At the revTPSS level, LaCo2B2 (I4/mmm) shows a density of 7.18 g/cm³ and a states at Fermi level of 0.43 per eV per atom.

According to r2SCAN+rVV10, SbAs (Pnma, no. 62) has a density of 6.16 g/cm³, a cohesive energy of 2.91 eV/atom and a states at Fermi level of 0.044 per eV per atom. In experiments on SbAs (allemontite, R-3m), the density is 6 g/cm³.

At the r2SCAN level, DyGa (Cmcm, no. 63) shows a density of 8.16 g/cm³, an energy above competing phases of -41 meV/atom and a states at Fermi level of 0.55 per eV per atom.

According to r2SCAN, ScAu4 (I4/m) has a density of 15.62 g/cm³, an energy above competing phases of -37 meV/atom, a cohesive energy of 4.13 eV/atom and a states at Fermi level of 0.29 per eV per atom.

According to r2SCAN+rVV10, Ag<sub>3</sub>CdIn<sub>4</sub> (R-3m, no. 166) has a density of 8.84 g/cm³, an energy above competing phases of 72 meV/atom, a cohesive energy of 2.65 eV/atom and a states at Fermi level of 0.32 per eV per atom.

According to r2SCAN, Cu<sub>24</sub>MgAl<sub>7</sub>S<sub>32</sub> (Cm, no. 8) has a density of 3.99 g/cm³, an energy above competing phases of 14 meV/atom, a cohesive energy of 3.98 eV/atom and a states at Fermi level of 0.68 per eV per atom.

According to r2SCAN+U, Ba3Ni2O6 (R-3c) has a density of 6.49 g/cm³ and an energy above competing phases of 17 meV/atom.

At the PBEsol level, Ni<sub>2</sub>Be<sub>3</sub>Si (P-3m1, no. 164) shows a density of 5.18 g/cm³, an energy above competing phases of 42 meV/atom and a states at Fermi level of 0.25 per eV per atom.

According to r2SCAN+rVV10, α-MgAgSb has a density of 6.36 g/cm³, an energy above competing phases of 18 meV/atom and a cohesive energy of 2.85 eV/atom.

According to r2SCAN+rVV10, Pt<sub>2</sub>InAs (P-6m2, no. 187) has a density of 12.83 g/cm³, an energy above competing phases of 154 meV/atom, a cohesive energy of 4.91 eV/atom and a states at Fermi level of 0.38 per eV per atom.

At the r2SCAN+U level, MgMnTeO<sub>6</sub> (P312, no. 149) shows a density of 5.18 g/cm³ and an energy above competing phases of -17 meV/atom.

At the r2SCAN level, Fe2Ge3 (P-4c2) shows a density of 7.82 g/cm³, an energy above competing phases of 144 meV/atom and a cohesive energy of 4.09 eV/atom.

At the r2SCAN level, InSbO<sub>4</sub> (P2<sub>1</sub>/c, no. 14) shows a density of 6.81 g/cm³, an energy above competing phases of -102 meV/atom and a cohesive energy of 4.44 eV/atom. Measurements on InSbO4 (monoclinic) find a density of 6.89 g/cm³.

At the r2SCAN level, La<sub>2</sub>CoIrB<sub>2</sub> (P2<sub>1</sub>, no. 4) shows a density of 8.43 g/cm³, an energy above competing phases of 58 meV/atom, a cohesive energy of 5.90 eV/atom and a states at Fermi level of 0.26 per eV per atom.

At the r2SCAN level, SmWO<sub>3</sub>N (P-1, no. 2) shows a density of 8.29 g/cm³ and an energy above competing phases of 31 meV/atom.

According to r2SCAN, Mn2NiAl2B2 (P2/m) has a density of 5.66 g/cm³, an energy above competing phases of 63 meV/atom, a cohesive energy of 4.82 eV/atom and a states at Fermi level of 0.30 per eV per atom.

At the r2SCAN level, SrLaOs<sub>2</sub>Ir<sub>2</sub>Si<sub>4</sub> (P-4m2, no. 115) shows a density of 10.19 g/cm³, an energy above competing phases of 3 meV/atom, a cohesive energy of 6.33 eV/atom and a states at Fermi level of 0.30 per eV per atom.

According to r2SCAN+rVV10, Pb<sub>3</sub>Bi<sub>2</sub>Te<sub>6</sub> (C2/m, no. 12) has a density of 7.71 g/cm³, an energy above competing phases of 43 meV/atom and a cohesive energy of 3.02 eV/atom.

At the r2SCAN level, Fe<sub>3</sub>Rh<sub>2</sub>Ir<sub>3</sub> (P4/mmm, no. 123) shows a density of 14.84 g/cm³, an energy above competing phases of 142 meV/atom, a cohesive energy of 5.81 eV/atom and a states at Fermi level of 0.77 per eV per atom.

At the r2SCAN level, ScTiBe<sub>10</sub> (P6/mmm, no. 191) shows a density of 2.56 g/cm³, an energy above competing phases of 5 meV/atom, a cohesive energy of 4.10 eV/atom and a states at Fermi level of 0.26 per eV per atom.

According to r2SCAN, Co<sub>2</sub>Ni<sub>5</sub>Pd (P4/mmm, no. 123) has a density of 9.55 g/cm³, an energy above competing phases of 52 meV/atom, a cohesive energy of 4.54 eV/atom and a states at Fermi level of 0.85 per eV per atom.

At the r2SCAN level, TlAlGeSiO6 (I41/a) shows a density of 4.59 g/cm³, an energy above competing phases of 7 meV/atom and a cohesive energy of 5.56 eV/atom.

At the rev-vdW-DF2 level, Li<sub>3</sub>SnGe<sub>2</sub> (I4<sub>1</sub>/a, no. 88) shows a density of 4.11 g/cm³, an energy above competing phases of 29 meV/atom and a states at Fermi level of 0.16 per eV per atom.

According to r2SCAN, IrAlSi (Aea2, no. 41) has a density of 9.24 g/cm³ and a cohesive energy of 5.96 eV/atom.

At the r2SCAN level, SrNd3Te4 (P63mc) shows a density of 6.40 g/cm³, an energy above competing phases of 13 meV/atom and a states at Fermi level of 0.55 per eV per atom.

According to vdW-DF3-opt2, CaY2Te8Se2 (P-4m2) has a density of 6.01 g/cm³, an energy above competing phases of 83 meV/atom and a states at Fermi level of 0.26 per eV per atom.

At the PBEsol level, BiSc<sub>2</sub>GeO<sub>2</sub> (P4/nmm, no. 129) shows a density of 6.35 g/cm³, an energy above competing phases of 104 meV/atom and a states at Fermi level of 0.25 per eV per atom.

At the r2SCAN level, BaNi<sub>4</sub>F<sub>12</sub> (I4/mmm, no. 139) shows a density of 4.23 g/cm³ and a cohesive energy of 4.25 eV/atom.

According to r2SCAN+rVV10, IrPt<sub>3</sub>Cu<sub>2</sub>Au<sub>2</sub>As (Amm2, no. 38) has a density of 16.76 g/cm³, an energy above competing phases of 150 meV/atom, a cohesive energy of 5.02 eV/atom and a states at Fermi level of 0.45 per eV per atom.

According to r2SCAN, Zn8(NH2)8ClF7 (P1) has a density of 3.24 g/cm³, an energy above competing phases of 9 meV/atom and a cohesive energy of 3.37 eV/atom.

According to r2SCAN+rVV10, WMoTe<sub>2</sub>S<sub>2</sub> (Pmn2<sub>1</sub>, no. 31) has a density of 7.60 g/cm³, an energy above competing phases of 158 meV/atom and a cohesive energy of 4.69 eV/atom.

At the r2SCAN level, Sc<sub>4</sub>N<sub>3</sub> (C2/c, no. 15) shows a density of 3.98 g/cm³, an energy above competing phases of 16 meV/atom, a cohesive energy of 6.22 eV/atom and a states at Fermi level of 0.36 per eV per atom.